First-principles data

Q: What does DFT (PBEsol) give for Ca2LaTaSe6 (No. 148)?
A: The volume is 28 Å^3/atom.

Q: What does DFT (PBEsol) give for Sn3PbSi2 (No. 44)?
A: The lowest q = 0 optical phonon frequency ν_opt (minus sign if imaginary) is 29.61 cm-1.